First-principles data

| Compound | Space group | Theory | Formation energy per atom [eV/atom] | measured |
|---|---|---|---|---|
| Fe2Ni6Cu | C2/m | r2SCAN | -0.06 | - |
| Hg3ZnCl8 | R-3m | r2SCAN+rVV10 | -0.95 | - |
| Ba5Ca | Cmmm | r2SCAN | 0.00 | - |
| C9H12O5 | P21 | r2SCAN+rVV10 | -0.45 | - |
| Ca2MgGa7 | P-4m2 | r2SCAN | -0.43 | - |
| C7H6BFO3 | P-1 | r2SCAN+rVV10 | -0.60 | - |
| Cs5U2S4AtCl8 | Immm | r2SCAN+rVV10 | -1.98 | - |
| CrAsO4 | Cmmm | r2SCAN+U | -1.81 | CrAsO4 (phase not stated): formation enthalpy -1062.1 kJ/mol (298.15 K) |
| MnAl | R-3m | r2SCAN | -0.23 | MnAl (phase not stated): formation enthalpy -43.4 kJ/mol, or -0.225 eV/atom |
| NdCoH6 | R-3m | r2SCAN | -0.42 | - |
| Ca2H2Te | I4/mmm | r2SCAN | -1.15 | - |
| Ca2Pd3ZnAs4 | P-4m2 | r2SCAN | -0.74 | - |
| Sc5Mg2Pd2Ga | P4/mbm | r2SCAN | -0.51 | - |
| TaNb2W5 | I4/mmm | r2SCAN | -0.06 | - |
| Ca5Mg6 | C2/m | r2SCAN | -0.04 | - |
| BaEuMgBi2 | Cmc21 | r2SCAN+rVV10 | -1.01 | - |
| Ca3Pd2Zn | Pnma | r2SCAN | -0.57 | - |
| NaLi2RuF6 | R3 | r2SCAN | -2.61 | - |
| K3YAc2Se6 | C2/m | r2SCAN+rVV10 | -2.07 | - |
| CsK2Tl3I6 | C2/m | r2SCAN+rVV10 | -1.20 | - |
| In2S3 | C2/m | r2SCAN | -0.73 | In2S3 (SOL-A): formation enthalpy -85 kcal/mol (298 K) |
| Mg4GaSn4 | I4/mmm | r2SCAN | -0.01 | - |
| Y4Mg3 | I4/mmm | r2SCAN | -0.05 | - |
| Sr2MgRhO5 | Cmc21 | r2SCAN | -2.28 | - |
| C7H11KO9S | P-1 | r2SCAN+rVV10 | -0.86 | - |
| Ba2RhAuN | P4/mmm | r2SCAN+rVV10 | -0.72 | - |
| La6P5 | C2/m | r2SCAN+rVV10 | -1.66 | - |
| Ba3SrY8Cu4O20 | Pm | r2SCAN+U | -3.06 | - |
| Li2MnInS4 | P2/m | r2SCAN | -1.09 | - |
| Tl3NdAc2Te6 | C2/m | r2SCAN+rVV10 | -1.30 | - |
| Li6HfTi2N6 | P-3 | r2SCAN | -1.26 | - |
| Au2SbP2 | C2/m | r2SCAN | -0.14 | - |